Calculated properties

Calculations on Cu2In3Au2 (C2/m) with DFT (r2SCAN) yield a mean distance from the Au site to its 10 nearest neighbours of 2.920 Å.